Simulation summary

1. Ge3MoSiW [Cm, monoclinic]: r2SCAN meta-GGA minimum distance from Ge to its nearest neighbors 2.609 Å, longest center-to-vertex distance in the Ge coordination polyhedron 2.743 Å
2. N3NbTiZr [Imm2, orthorhombic]: DFT (PBEsol) calculated bandgap 0.00 eV
3. AlNb6V [Pm-3, cubic]: PET-MAD-S 1.6 (machine-learned potential) min. optical phonon freq. at Γ (imag. as negative) 104.4 cm^-1
4. MnCoNiAl [F-43m]: HSE06 hybrid DFT heat of formation -0.53 eV/atom
5. Co4MoTi6W [I4/mmm, tetragonal]: HSE06 hybrid DFT (remark: without LO-TO splitting) highest Γ-point phonon frequency 309 cm^-1
6. Mn2CoGa [F-43m], +3.6% biaxial strain in the (001) plane, other dimensions held: r2SCAN meta-GGA min. optical phonon freq. at Γ (imag. as negative) 133.3 cm^-1
7. SrW2O6 [C2/m], -0.5% biaxial strain in the (001) plane: HISS+SOC calculated bandgap 3.07 eV
8. MnPd5 [Cmmm, orthorhombic]: optB86b-vdW heat of formation -0.14 eV/atom
9. CNbSnV [P-6m2, hexagonal]: DFT (PBEsol) min. optical phonon freq. at Γ (imag. as negative) 76.47 cm^-1, ρ_ab (phonon-limited, 300 K) 15.44 μΩ cm, 300 K lattice-scattering resistivity along c 39.01 μΩ cm, e-ph coupling constant 0.394, electron mean free path λ (300 K) 5.796 nm
10. CuMgZn2 [I-4m2, tetragonal]: SOGGA11 electronic density of states near the Fermi level (within about 0.2 eV) 0.268 states/eV per atom, ⟨v_F⟩ 10.55 10⁵ m/s
11. CuGa2Pd [P4/mmm, tetragonal]: HSE06 hybrid DFT elastic modulus C13 124.0 GPa, elastic modulus C33 127.6 GPa, elastic modulus C44 54.67 GPa, Poisson's ratio (Voigt–Reuss–Hill average) 0.419, v_L (polycrystal) 4.106 km s⁻¹, speed of sound (shear waves, polycrystal) 1.531 km s⁻¹
12. Be2Bi3Ge2P [C2, monoclinic]: PET-OMat-S (machine-learned potential) bulk modulus B 50 GPa